First-principles data

monoclinic HfO2 (P21/c), Be on Hf's site, charge 0, atom: Be with 3 O at 1.54 to 1.62 Å and 1 Hf at 2.78 Å, part of the defect; PBEsol ΔSCF on r²SCAN geometries (remark: such values missed their lab check, which had only other elements; metastable, as the same atoms form a lower defect); ΔE_B(Be 1s) relative to Be_Hf (q = -2): 0.84 eV
beta-Ga2O3 (C2/m), Be on Ga's site next to Cl on O's site, charge +2, on the O site with 3 Ga at 1.84 to 1.94 Å and the Ga site with 4 O at 1.84 to 1.87 Å, atom: Be with 3 O at 1.57 to 1.62 Å and 1 Cl at 2.31 Å, part of the defect; PBEsol ΔSCF on r²SCAN geometries (remark: such values missed their lab check, which had only other elements; the ground state's spin is unsure); ΔE_B(Be 1s) relative to Be_Ga (q = -1): 1.20 eV